crystal & space group & system & theory & remark & log₁₀(N$_{vac}$/N$_{host}$) for a trapped He fraction of 0.5 at T = 100 °C & log₁₀(N$_{vac}$/N$_{host}$) for a trapped He fraction of 0.5 at T = 400 °C & log₁₀(N$_{vac}$/N$_{host}$) for a trapped He fraction of 0.5 at T = 800 °C \\
\hline
RhSi & No. 62 & helium trapped by the silicon vacancy & PBEsol on rescaled r2SCAN geometries & not checked against measurements & -31.7 & -18.0 & -11.7 \\